We ran r2SCAN on gallium interstitial near the heterointerface of an amorphous Al2O3 film on amorphous InGa3Zn2O8 (1.3 Å into the amorphous InGa3Zn2O8 from interface 1, bonded to 4 O at charge +3, bonded to 1 Ga + 3 O at charge +1) (remark: one site in one model; a metastable level in HSE06; includes a wider rearrangement of the stack; the defect moves or rebonds away from this site; not converged with the cell's size; an unsure charge correction; the same calculation in HSE06 missed its lab check) and found that its thermodynamic transition level ε(+2/+1) relative to the valence band maximum of amorphous InGa3Zn2O8 is 1.42 eV.

When interstitial O near the interface of amorphous HfO2 on amorphous InGa3Zn2O8 (0.1 Å into the amorphous HfO2 from interface 2, bonded to 1 In + 2 O at charge +2, bonded to 2 Ga + 1 In + 1 Zn at charge -2) is calculated with r2SCAN (remark: one site in one model; one charge is only metastable; the glass itself may hold the carrier; the defect moves or rebonds away from this site; its depth differs with its charge; the same calculation in HSE06 missed its lab check), the thermodynamic transition level ε(+2/+1) relative to the valence band maximum of amorphous InGa3Zn2O8 is -0.41 eV.